{"formula": "dehydrated amorphous SiO2 surface exposing strained silicon atoms and bearing 1.4 free OH groups per square nanometer", "case": "O atom (bonded to S, and to Si of the surface) of intact adsorbed MeSO3H, adsorption density 0.69 nm⁻²", "xc": "r²SCAN ΔSCF on r²SCAN+rVV10 geometries", "remark": "its lab check passed, but had no case like this; one small patch, and a learned potential made the glass; the surface is metastable, as it has a lower form; at best metastable, as a reacted form is lower", "O 1s XPS peak position on a binding-energy scale zeroed at the adsorbate-free surface's vacuum level and calibrated with one measured line [eV]": 539.73, "O 1s core-level shift with respect to the substrate line [eV]": 1.56, "initial-state part of BE(O 1s) − BE(substrate O 1s) [eV]": 1.64, "final-state (screening) contribution to the O 1s binding energy shift from the substrate line [eV]": -0.08}